First-principles data

Q: What does DFT-PBEsol give for hexagonal SnGa (space group P6_3mc) (remark: doubtful: the cell is unstable against strain in DFT)?
A: The C11 is 27.21 GPa, the C12 is 50.00 GPa, the C13 is 34.99 GPa, the C33 is 106.9 GPa and the C44 is 19.14 GPa.

Task: estimate the BLYP result for AgInOS (space group R3m).
Answer: C11 109.2 GPa, C12 62.29 GPa, C13 41.34 GPa, C33 84.75 GPa and C44 -62.36 GPa

Q: What does PET-OMAD-S (machine-learned potential) give for cubic Pd2ZnBi (space group Fm-3m) (lattice fixed to that of Pd2AgBi)?
A: The C11 is 115.1 GPa, the C12 is 102.9 GPa and the C44 is -23.46 GPa.

Q: What does MACE-MPA-0 (machine-learned potential) give for InGaAl2Se6 (space group R3)?
A: The C11 is 86.35 GPa, the C12 is 62.42 GPa, the C13 is 21.82 GPa, the C33 is 55.82 GPa and the C44 is -1.70 GPa.

Task: estimate the MACE-MPA-0 (machine-learned potential) result for AgSbS2 (space group R3m).
Answer: C11 55.92 GPa, C12 57.03 GPa, C13 17.48 GPa, C33 29.61 GPa and C44 11.04 GPa

Task: estimate the DFT-PBE result for cubic SrClI (space group F-43m) (remark: doubtful: the cell is unstable against strain in DFT).
Answer: C11 52.46 GPa, C12 13.11 GPa and C44 -7.68 GPa

Task: estimate the SevenNet-l3i5 (machine-learned potential) result for Ru2IrNiSi8 (space group R3m).
Answer: C11 165.0 GPa, C12 143.2 GPa, C13 163.1 GPa, C33 256.8 GPa and C44 37.35 GPa

Q: What does DFT-PBEsol give for rock-salt VO (space group Fm-3m) (remark: doubtful: the cell is unstable against strain in DFT)?
A: The C11 is 515.3 GPa, the C12 is 154.3 GPa and the C44 is -74.86 GPa.

Q: What does MACE-MPA-0 (machine-learned potential) give for rhombohedral Ag2TiWS6 (space group R3)?
A: The C11 is 65.07 GPa, the C12 is 70.37 GPa, the C13 is 32.95 GPa, the C33 is 70.30 GPa and the C44 is -17.73 GPa.

Q: What does MACE-MPA-0 (machine-learned potential) give for cubic Ni2HgGe (space group Fm-3m) (remark: doubtful: the cell is unstable against strain in DFT)?
A: The C11 is 122.9 GPa, the C12 is 119.8 GPa and the C44 is -69.78 GPa.

Task: estimate the WC result for HgSO4 (space group F-43m).
Answer: C11 51.69 GPa, C12 56.75 GPa and C44 -10.80 GPa

Q: What does DFT-r2SCAN give for PbS (space group F-43m) (remark: doubtful: the cell is unstable against strain in DFT)?
A: The C11 is 39.96 GPa, the C12 is 38.23 GPa and the C44 is -7.97 GPa.

Task: estimate the PET-OMAD-S (machine-learned potential) result for tetragonal WGeO4 (space group I-4m2).
Answer: C11 359.3 GPa, C12 81.93 GPa, C13 76.38 GPa, C33 100.1 GPa and C44 -256.0 GPa

Q: What does DFT-PBE give for tetragonal SnO2 (tin dioxide) (space group P4_2/nmc) (remark: doubtful: the cell is unstable against strain in DFT)?
A: The C11 is 220.1 GPa, the C12 is 210.5 GPa, the C13 is 66.13 GPa, the C33 is 165.7 GPa and the C44 is -11.34 GPa.

Q: What does SevenNet-l3i5 (machine-learned potential) give for cubic Ru5Ni3 (space group Im-3m)?
A: The C11 is 250.2 GPa, the C12 is 271.2 GPa and the C44 is 145.3 GPa.

Q: What does DFT-PBEsol give for cubic RePtSb (space group F-43m) (remark: doubtful: the cell is unstable against strain in DFT)?
A: The C11 is 118.5 GPa, the C12 is 163.1 GPa and the C44 is -53.18 GPa.

Q: What does PBE+D3 give for rhombohedral AgNaF2 (space group R-3m)?
A: The C11 is 52.55 GPa, the C12 is 36.49 GPa, the C13 is 42.77 GPa, the C33 is 85.14 GPa and the C44 is -7.63 GPa.

Q: What does PET-OMAD-S (machine-learned potential) give for trigonal InGaBN3 (space group P3m1)?
A: The C11 is 98.94 GPa, the C12 is 271.3 GPa, the C13 is 124.7 GPa, the C33 is 446.8 GPa and the C44 is 50.30 GPa.

Task: estimate the DFT-r2SCAN result for CuGaO2 (space group R-3m) (on the lattice of CuInO2).
Answer: C11 48.77 GPa, C12 56.37 GPa, C13 26.64 GPa, C33 257.6 GPa and C44 37.56 GPa

Task: estimate the SevenNet-0+D3(BJ) (machine-learned potential) result for cubic BaFBr (space group F-43m) (at a pressure of 4 GPa).
Answer: C11 64.33 GPa, C12 37.95 GPa and C44 -40.43 GPa

Q: What does MACE-MPA-0 (machine-learned potential) give for rhombohedral SrZnS2 (space group R-3m)?
A: The C11 is 70.58 GPa, the C12 is 80.39 GPa, the C13 is 40.97 GPa, the C33 is 106.2 GPa and the C44 is 16.75 GPa.

Q: What does PET-MAD-S 1.6 (machine-learned potential) give for rhombohedral TaSiGe2 (space group R3m)?
A: The C11 is 80.48 GPa, the C12 is 45.01 GPa, the C13 is 73.22 GPa, the C33 is 152.0 GPa and the C44 is -6.67 GPa.

Q: What does SevenNet-0 (machine-learned potential) give for W2CoCu (space group P4/mmm)?
A: The C11 is 407.7 GPa, the C12 is 158.2 GPa, the C13 is 193.7 GPa, the C33 is 564.2 GPa and the C44 is 83.28 GPa.

Task: estimate the PET-OMat-S (machine-learned potential) result for hexagonal Cd2Bi (space group P6/mmm).
Answer: C11 79.30 GPa, C12 71.34 GPa, C13 14.98 GPa, C33 119.4 GPa and C44 -1.71 GPa

Task: estimate the PET-OMAD-S (machine-learned potential) result for hexagonal Hf3Ge2 (space group P6_3/mmc) (remark: doubtful: the cell is unstable against strain in DFT).
Answer: C11 114.6 GPa, C12 54.03 GPa, C13 80.26 GPa, C33 170.1 GPa and C44 -155.9 GPa

Task: estimate the WC result for SnZnSeTe (space group P3m1).
Answer: C11 46.67 GPa, C12 26.29 GPa, C13 28.86 GPa, C33 54.59 GPa and C44 -27.95 GPa

Task: estimate the DFT-PBEsol result for tetragonal KLaRuO4 (space group I4mm) (remark: doubtful: the cell is unstable against strain in DFT).
Answer: C11 177.6 GPa, C12 213.1 GPa, C13 84.39 GPa, C33 309.0 GPa and C44 48.72 GPa

Task: estimate the WC result for tetragonal TiO2 (titanium dioxide) (space group P4_2/nmc) (remark: doubtful: the cell is unstable against strain in DFT).
Answer: C11 302.1 GPa, C12 330.2 GPa, C13 71.46 GPa, C33 207.3 GPa and C44 -158.4 GPa

Q: What does CHGNet 0.3.0 (machine-learned potential) give for S (space group P3121)?
A: The C11 is 2.86 GPa, the C12 is 2.53 GPa, the C13 is 2.50 GPa, the C33 is 26.74 GPa and the C44 is -0.16 GPa.

Q: What does PET-MAD-S 1.6 (machine-learned potential) give for Zr2P2S (space group P63/mmc) (remark: doubtful: it relaxed to a cell whose proportions differ from the given one's by over 8%)?
A: The C11 is 70.15 GPa, the C12 is 134.0 GPa, the C13 is 65.55 GPa, the C33 is 117.2 GPa and the C44 is 6.95 GPa.

Q: What does PET-OMat-S (machine-learned potential) give for rhombohedral Nb2Ru3 (space group R-3m)?
A: The C11 is 298.9 GPa, the C12 is 210.3 GPa, the C13 is 159.3 GPa, the C33 is 383.0 GPa and the C44 is -14.64 GPa.

Task: estimate the MACE-MPA-0 (machine-learned potential) result for rhombohedral NaKNb2O6 (space group R3).
Answer: C11 181.1 GPa, C12 74.29 GPa, C13 52.72 GPa, C33 179.8 GPa and C44 -3.89 GPa